First-principles data

Crystal & System & Method & Remark & Result \\
\hline
monoclinic ZrO2 & chlorine–silicon complex (ClO–SiZr), charge -1, on the O site with 3 Zr at 2.05 to 2.16 Å, atom: Cl with 4 Zr at 2.55 to 3.13 Å, 1 Si at 2.68 Å and 9 O at 2.78 to 3.09 Å, part of the defect & r2SCAN ΔSCF & such values missed their lab check, which had only other elements & Cl 2p core-level shift with respect to Cl_O in the +1 charge state -1.19 eV; initial-state contribution to the Cl 2p core-level shift relative to substitutional Cl on the O site in charge state +1 -0.91 eV; final-state contribution to the Cl 2p core-level shift relative to Cl on the O site in charge state +1 -0.28 eV \\
2H-WSe2 & chlorine–molybdenum complex (ClSe–MoW), 2H polytype, at the measured lattice, charge +1, atom: Cl with 1 Mo at 2.47 Å and 2 W at 2.47 Å, part of the defect & r2SCAN ΔSCF & such values missed their lab check, which had only other elements & Cl 2p core-level shift with respect to Cl_Se in the +1 charge state -0.12 eV; initial-state contribution to the Cl 2p core-level shift relative to substitutional Cl on the Se site in charge state +1 -0.11 eV; final-state contribution to the Cl 2p core-level shift relative to Cl on the Se site in charge state +1 -0.01 eV \\